First-principles data

With r2SCAN+U, we obtain for MgNiCo3O8 [#166] a ⟨V_Bader⟩(Mg) of 4.4 Å^3, a ⟨V_Bader⟩(Ni) of 9.1 Å^3, a ⟨V_Bader⟩(Co) of 6.8 Å^3 and a ⟨V_Bader⟩(O) of 12.7 Å^3.
Calculations on Y3Mg2Au3Zn [#38] with DFT (r2SCAN) yield a ⟨V_Bader⟩(Y) of 16.6 Å^3, a ⟨V_Bader⟩(Mg) of 7.6 Å^3, a ⟨V_Bader⟩(Au) of 37.5 Å^3 and a ⟨V_Bader⟩(Zn) of 19.5 Å^3.
With r2SCAN+rVV10, we obtain for Ca2La3Sb3 [#193] a ⟨V_Bader⟩(Ca) of 15.4 Å^3, a ⟨V_Bader⟩(La) of 28.8 Å^3 and a ⟨V_Bader⟩(Sb) of 43.9 Å^3.
Calculations on PbNi2F9 [#5] with r2SCAN+U yield a ⟨V_Bader⟩(Pb) of 13.9 Å^3, a ⟨V_Bader⟩(Ni) of 7.8 Å^3 and a ⟨V_Bader⟩(F) of 13.5 Å^3.
Calculations on ordered Ba0.5Sr0.5AgIn [#164] with DFT (r2SCAN) yield a ⟨V_Bader⟩(Ba) of 30.9 Å^3, a ⟨V_Bader⟩(Sr) of 20.3 Å^3, a ⟨V_Bader⟩(Ag) of 31.8 Å^3 and a ⟨V_Bader⟩(In) of 34.4 Å^3.
Calculations on C8H8AgF3N4O3S [#2] with r2SCAN+rVV10 yield a ⟨V_Bader⟩(Ag) of 21.0 Å^3, a ⟨V_Bader⟩(C) of 8.0 Å^3, a ⟨V_Bader⟩(O) of 17.1 Å^3, a ⟨V_Bader⟩(N) of 12.7 Å^3, a ⟨V_Bader⟩(H) of 6.0 Å^3 and a ⟨V_Bader⟩(S) of 4.7 Å^3.
Calculations on Ca3In4Ge2 [#189] with DFT (r2SCAN) yield a ⟨V_Bader⟩(Ca) of 15.2 Å^3, a ⟨V_Bader⟩(In) of 28.6 Å^3 and a ⟨V_Bader⟩(Ge) of 33.7 Å^3.
Calculations on Pt5AuSi [#123] with DFT (r2SCAN) yield a ⟨V_Bader⟩(Pt) of 17.4 Å^3, a ⟨V_Bader⟩(Au) of 16.1 Å^3 and a ⟨V_Bader⟩(Si) of 6.8 Å^3.
With r2SCAN+rVV10, we obtain for C10H13N5O4 [#4] a ⟨V_Bader⟩(C) of 6.9 Å^3, a ⟨V_Bader⟩(H) of 4.7 Å^3, a ⟨V_Bader⟩(O) of 15.6 Å^3 and a ⟨V_Bader⟩(N) of 15.4 Å^3.
With DFT (r2SCAN), we obtain for CuAu5Bi [#123] a ⟨V_Bader⟩(Cu) of 11.4 Å^3, a ⟨V_Bader⟩(Au) of 19.8 Å^3 and a ⟨V_Bader⟩(Bi) of 26.5 Å^3.
Calculations on Sr2CoCuP2 [#187] with DFT (r2SCAN) yield a ⟨V_Bader⟩(Sr) of 18.4 Å^3, a ⟨V_Bader⟩(Co) of 17.5 Å^3, a ⟨V_Bader⟩(Cu) of 16.9 Å^3 and a ⟨V_Bader⟩(P) of 26.8 Å^3.
Calculations on Ca2ScPt4Si3 [P-4m2] with DFT (r2SCAN) yield a ⟨V_Bader⟩(Ca) of 13.1 Å^3, a ⟨V_Bader⟩(Sc) of 10.7 Å^3, a ⟨V_Bader⟩(Pt) of 25.8 Å^3 and a ⟨V_Bader⟩(Si) of 14.4 Å^3.